Simulation summary

## (101̄0) hexagonal Sc₃Ru₂IrAl₃ surface in P6̄2m, 11.7 Å thick
r2SCAN meta-GGA results
mean distance to the nearest neighbour: 2.566 Å
distance between the film's outermost nuclei: 10.37 Å
shortest distance between two atoms: 2.475 Å

## orthorhombic Sc₃GaO in Cmcm
DFT (PBEsol) results
volume: 16.2 Å³ per atom

## PaCl4 in I41/amd, (001) surface, 11.2 Å film
r2SCAN meta-GGA results
remark: doubtful: it includes the strain energy of another functional's geometry
surface energy: 0.24 J/m²

## In3Ga5P2As6 in C2, neutral Ga-on-In antisite (next to 3 As and 1 P), 32-atom cell
r2SCAN meta-GGA results
mean outward shift of the defect site's first shell of neighbours: -0.123 Å
largest shift of a host atom: 0.127 Å

## tetragonal NbV₂Ga₂ in P4/mbm, neutral vanadium on the Nb site, 30-site supercell
DFT (PBEsol) results
density of states within about 0.4 eV of the Fermi level: 0.626 states/eV per atom

## Zr2TiCu in P4/mmm
PET-MAD-S 1.6 (machine-learned potential) results
remark: without LO-TO splitting
highest zone-center phonon: 210 cm⁻¹

## trigonal Mg₂CdZn₅O₈ in P3m1, neutral interstitial Zn (Znᵢ), 48-site supercell
r2SCAN meta-GGA results
calculated widest gap near the Fermi level: 0.594 eV
calculated gap between filled and empty levels: 0.594 eV

## monoclinic Be₃Cd₂Zn₂Se₇ in Cm, Te incorporated on the Se sublattice (TeSe) (site 2 of 7), site fraction 1/21
r2SCAN meta-GGA results
substitution energy: 0.58 eV